{"compound": "TiMn2Al", "space_group": "#225", "system": "neutral Mn-on-Ti antisite defect (Mn_Ti), 32-atom host supercell", "method": "PBEsol+DMFT", "largest screened d-shell local moment in the paramagnetic phase [μ_B]": 2.668, "maximum equal-time d-shell moment [μ_B]": 3.057}
{"compound": "(110) LiTaCoAl surface", "space_group": "#216", "system": "film thickness 4.2 Å", "method": "PBEsol+DMFT", "largest screened d-shell local moment in the paramagnetic phase [μ_B]": 0.234, "maximum equal-time d-shell moment [μ_B]": 1.432, "quasiparticle mass enhancement factor m*/mb": 1.135}
{"compound": "(110) Fe2HfF8 surface", "space_group": "#121", "system": "film thickness 7.0 Å", "method": "PBEsol+DMFT", "largest screened d-shell local moment in the paramagnetic phase [μ_B]": 3.932, "maximum equal-time d-shell moment [μ_B]": 3.941}
{"compound": "Ru2Co3Ni", "space_group": "P3m1", "system": "(11-20) surface, 3.9 Å film", "method": "PBEsol+DMFT", "largest screened d-shell local moment in the paramagnetic phase [μ_B]": 1.492, "maximum equal-time d-shell moment [μ_B]": 1.835, "quasiparticle mass enhancement factor m*/mb": 3.303}
{"compound": "MoRh2Co", "space_group": "#139", "method": "PBEsol+DMFT", "largest screened d-shell local moment in the paramagnetic phase [μ_B]": 0.810, "maximum equal-time d-shell moment [μ_B]": 1.784, "quasiparticle mass enhancement factor m*/mb": 1.815}
{"compound": "La2RuIrP2O2", "space_group": "P-4m2", "system": "neutral P vacancy, 32-atom cell", "method": "PBEsol+DMFT", "largest screened d-shell local moment in the paramagnetic phase [μ_B]": 0.069, "maximum equal-time d-shell moment [μ_B]": 1.446}
{"compound": "TaMo2CrN2", "space_group": "#99", "method": "PBEsol+DMFT", "largest screened d-shell local moment in the paramagnetic phase [μ_B]": 2.340, "maximum equal-time d-shell moment [μ_B]": 2.832}
{"compound": "inverse Heusler Fe2CoGe", "system": "Sc-on-Fe substitution (Sc_Fe) (next to 4 Fe and 4 Ge), sublattice concentration 1/16", "method": "PBEsol+DMFT", "largest screened d-shell local moment in the paramagnetic phase [μ_B]": 2.449, "maximum equal-time d-shell moment [μ_B]": 2.675}
{"compound": "ordered MgZr0.5Ti0.5", "system": "(110) slab, with a thickness of about 8 Å", "method": "PBEsol+DMFT", "largest screened d-shell local moment in the paramagnetic phase [μ_B]": 0.595, "maximum equal-time d-shell moment [μ_B]": 1.811, "quasiparticle mass enhancement factor m*/mb": 1.205}
{"compound": "Mn3Ru3ZnP4", "space_group": "#187", "system": "As-on-P substitution (As_P) (9-fold site), sublattice concentration 1/12", "method": "PBEsol+DMFT", "largest screened d-shell local moment in the paramagnetic phase [μ_B]": 2.424, "maximum equal-time d-shell moment [μ_B]": 2.914}
{"compound": "BaLaNiBiO6", "space_group": "#8", "system": "Ge-on-Bi substitution (Ge_Bi), sublattice concentration 1/4", "method": "PBEsol+DMFT", "largest screened d-shell local moment in the paramagnetic phase [μ_B]": 1.584, "maximum equal-time d-shell moment [μ_B]": 1.739}
{"compound": "Co3Si", "space_group": "#225", "system": "Al-on-Si substitution (Al_Si), sublattice concentration 1/8", "method": "PBEsol+DMFT", "largest screened d-shell local moment in the paramagnetic phase [μ_B]": 1.567, "maximum equal-time d-shell moment [μ_B]": 1.838}
{"compound": "CoPtF6", "space_group": "#163", "system": "neutral native Co interstitial (Co_i), 48-atom host supercell", "method": "PBEsol+DMFT", "largest screened d-shell local moment in the paramagnetic phase [μ_B]": 2.911, "maximum equal-time d-shell moment [μ_B]": 2.929}
{"compound": "FePd3", "space_group": "#194", "system": "Mo-on-Fe substitution (Mo_Fe), sublattice concentration 1/6", "method": "PBEsol+DMFT", "largest screened d-shell local moment in the paramagnetic phase [μ_B]": 2.988, "maximum equal-time d-shell moment [μ_B]": 3.092}
{"compound": "Co2FeSi", "space_group": "#225", "method": "PBEsol+DMFT", "largest screened d-shell local moment in the paramagnetic phase [μ_B]": 2.521, "maximum equal-time d-shell moment [μ_B]": 2.726}
{"compound": "double perovskite Bi2MnNiO6", "space_group": "#14", "system": "Sn-on-Bi substitution (Sn_Bi), sublattice concentration 1/8", "method": "PBEsol+DMFT", "largest screened d-shell local moment in the paramagnetic phase [μ_B]": 3.875, "maximum equal-time d-shell moment [μ_B]": 3.963}